{"formula": "tetragonal Co6PtFe", "sg": "#123", "case": "[001], [100] shear strain component = +1.8%", "xc": "MACE-MPA-0 (machine-learned potential)", "total energy per atom referenced to zero strain [meV per atom]": 1.484, "τ_shear [GPa]": 2.245}